First-principles data

formula, symmetry, case, method, remark, result, lab value
tetragonal Ti4RhPd, No. 123, "-3% biaxial strain in (001), no Poisson relaxation", OFR2, -, density of states N(E) averaged over approximately EF ± 0.2 eV 0.583 states/eV per atom; E_strain 36.20 meV/atom; half-trace of the in-plane stress tensor (compression negative) -12.74 GPa, -
MnGaGe, P4/nmm, -3.6% biaxial strain in the (100) plane, GGA-PBEsol, -, density of states N(E) averaged over approximately EF ± 0.2 eV 0.592 states/eV per atom; spin polarisation in the vicinity of the Fermi level -58.84 %; maximum atom-resolved spin moment 1.600 μB; E_strain 26.35 meV/atom; half-trace of the in-plane stress tensor (compression negative) -9.384 GPa, "unstrained MnGaGe (Cu2Sb type, P4/nmm): ordered moment = 1.66 μB (for Mn, M(I) site)"
cubic AlTe, No. 225, -0.75% uniaxial strain parallel to [001], DFT-LDA, -, "density of states N(E) averaged over approximately EF ± 0.2 eV 0.429 states/eV per atom; mean magnitude of the group velocity on the Fermi surface 10.08 10⁵ m/s; E_strain 0.481 meV/atom; uniaxial stress (+ tensile, − compressive) -0.878 GPa", -
BaMgAu2Ga, I-4m2, -, r2SCAN+D3(BJ)-ATM+SOC, -, density of states N(E) averaged over approximately EF ± 0.2 eV 0.476 states/eV per atom, -
TaVSi2Sb2, P4mm, -, MN12-SX, -, density of states N(E) averaged over approximately EF ± 0.2 eV 0.102 states/eV per atom, -
cubic Gd3ScC, No. 221, lattice parameters set to Gd3ScO values, r²SCAN, -, density of states N(E) averaged over approximately EF ± 0.2 eV 0.991 states/eV per atom; spin polarisation in the vicinity of the Fermi level 35.00 %; maximum atom-resolved spin moment 7.169 μB, -
NbW, Cmm2, -, GGA-PBEsol, -, density of states N(E) averaged over approximately EF ± 0.2 eV 0.658 states/eV per atom; free-carrier plasma energy averaged over all directions 7.130 eV; orientation-averaged ρλ product 7.565 10⁻¹⁶ Ω m², -
cubic RhIn2, No. 225, -, HSE, -, density of states N(E) averaged over approximately EF ± 0.2 eV 0.424 states/eV per atom; mean magnitude of the group velocity on the Fermi surface 10.55 10⁵ m/s; G_VRH 31.93 GPa; Young's modulus (Voigt–Reuss–Hill average) 86.99 GPa; elastic tensor component C11 148.7 GPa; elastic tensor component C12 83.72 GPa, -
cubic CaYAgGa, No. 216, -, M06-SX, -, density of states N(E) averaged over approximately EF ± 0.2 eV 0.359 states/eV per atom; mean magnitude of the group velocity on the Fermi surface 7.722 10⁵ m/s, -
SrRuP, P4/nmm, -, r²SCAN, -, "density of states N(E) averaged over approximately EF ± 0.2 eV 0.522 states/eV per atom; free-carrier plasma energy averaged over all directions 2.723 eV; bare in-plane plasma frequency ωp,ab 3.063 eV; free-carrier plasma energy in the c direction 1.865 eV; orientation-averaged ρλ product 25.49 10⁻¹⁶ Ω m²; resistivity–mean free path product in the basal plane 20.17 10⁻¹⁶ Ω m²", -
tetragonal RuB, No. 109, -, DFT-LDA, -, density of states N(E) averaged over approximately EF ± 0.2 eV 0.629 states/eV per atom; mean magnitude of the group velocity on the Fermi surface 3.198 10⁵ m/s; energy difference ΔE with respect to the P-6m2 phase 78.45 meV/atom, -
orthorhombic BaCaIrAgN, No. 74, -, AM05, -, density of states N(E) averaged over approximately EF ± 0.2 eV 0.425 states/eV per atom, -
tetragonal TaRu3Ge2, No. 123, +1.6% uniaxial strain parallel to [001], HSEsol, -, "density of states N(E) averaged over approximately EF ± 0.2 eV 0.392 states/eV per atom; uniaxial stress (+ tensile, − compressive) 4.252 GPa", -
Ir5Al4Ge, P4/mmm, +1% uniaxial strain along [110], r²SCAN, doubtful, density of states N(E) averaged over approximately EF ± 0.2 eV 0.309 states/eV per atom, -
cubic RbRaF6, No. 200, -2% uniaxial strain parallel to [001], r2SCAN+SOC, -, "density of states N(E) averaged over approximately EF ± 0.2 eV 1.322 states/eV per atom; E_strain 0.280 meV/atom; uniaxial stress (+ tensile, − compressive) -0.251 GPa", -
YSi, Cmcm, on the lattice of YGa, DFT-LDA, -, density of states N(E) averaged over approximately EF ± 0.2 eV 0.598 states/eV per atom; mean magnitude of the group velocity on the Fermi surface 4.015 10⁵ m/s, -
hcp Ag, No. 194, sheared by +0.75% between the [11-20] and [0001] axes, r²SCAN, -, density of states N(E) averaged over approximately EF ± 0.2 eV 0.267 states/eV per atom; mean magnitude of the group velocity on the Fermi surface 14.26 10⁵ m/s; E_strain 0.033 meV/atom; shearing stress 0.136 GPa, -
In2Ga2NSb3, Cm, at 3 GPa, BLYP, -, density of states N(E) averaged over approximately EF ± 0.2 eV 0.119 states/eV per atom, -
Li5Pd, P-62m, -, HSE, -, density of states N(E) averaged over approximately EF ± 0.2 eV 0.296 states/eV per atom, -
monoclinic TaCoRh, No. 12, (001) in-plane biaxial strain of -0.5%, r²SCAN, -, density of states N(E) averaged over approximately EF ± 0.2 eV 0.687 states/eV per atom; E_strain 0.955 meV/atom; half-trace of the in-plane stress tensor (compression negative) -2.317 GPa, -
orthorhombic ordered RuCuZn1.5Cd0.5, No. 69, (001) in-plane biaxial strain of +2%, r2SCAN+SOC, -, density of states N(E) averaged over approximately EF ± 0.2 eV 0.412 states/eV per atom; E_strain 8.642 meV/atom; half-trace of the in-plane stress tensor (compression negative) 4.681 GPa, -
MoAg3, Pmmm, -, SG4, -, density of states N(E) averaged over approximately EF ± 0.2 eV 0.701 states/eV per atom, -
cubic Ag3AsSe4, No. 215, -, WC, -, density of states N(E) averaged over approximately EF ± 0.2 eV 0.497 states/eV per atom, -
rhombohedral Pd2CuSn4, No. 166, sheared by +1.8% between the [0001] and [1-100] axes, AM05, -, density of states N(E) averaged over approximately EF ± 0.2 eV 0.373 states/eV per atom, -
Zr3In2Si, P4/mmm, -, DFT-LDA, -, density of states N(E) averaged over approximately EF ± 0.2 eV 0.575 states/eV per atom, -
tetragonal MnAu2, No. 139, -, GGA-PBEsol, -, density of states N(E) averaged over approximately EF ± 0.2 eV 0.312 states/eV per atom; mean magnitude of the group velocity on the Fermi surface 8.051 10⁵ m/s; spin polarisation in the vicinity of the Fermi level -0.97 %; maximum atom-resolved spin moment 3.867 μB, "ordered moment = 3.04 μB (tetragonal, for Mn, 290 K)"
Cd2SeTe, Pmmn, -, GGA-PBEsol, -, density of states N(E) averaged over approximately EF ± 0.2 eV 0.302 states/eV per atom, -
NiAuSn, I4/mmm, "+1.5% uniaxial strain along [100], other dimensions held", HISS+SOC, -, density of states N(E) averaged over approximately EF ± 0.2 eV 0.407 states/eV per atom, -
L12 ScIr3, No. 221, -, HSE, -, density of states N(E) averaged over approximately EF ± 0.2 eV 0.774 states/eV per atom; mean magnitude of the group velocity on the Fermi surface 4.838 10⁵ m/s, -
trigonal BaSi2, No. 164, sheared by +1.8% between the [0001] and [1-100] axes, r2SCAN+SOC, -, density of states N(E) averaged over approximately EF ± 0.2 eV 0.278 states/eV per atom; mean magnitude of the group velocity on the Fermi surface 5.691 10⁵ m/s; E_strain 1.323 meV/atom; shearing stress 0.912 GPa, -
tetragonal Mo3In, No. 123, lattice parameters set to Ta3In values, r²SCAN, -, "density of states N(E) averaged over approximately EF ± 0.2 eV 0.664 states/eV per atom; mean magnitude of the group velocity on the Fermi surface 3.356 10⁵ m/s; free-carrier plasma energy averaged over all directions 3.797 eV; bare in-plane plasma frequency ωp,ab 4.221 eV; free-carrier plasma energy in the c direction 2.761 eV; orientation-averaged ρλ product 15.99 10⁻¹⁶ Ω m²", -
tetragonal Ba2SrSc, No. 99, -, OFR2, -, density of states N(E) averaged over approximately EF ± 0.2 eV 1.508 states/eV per atom; mean magnitude of the group velocity on the Fermi surface 1.898 10⁵ m/s, -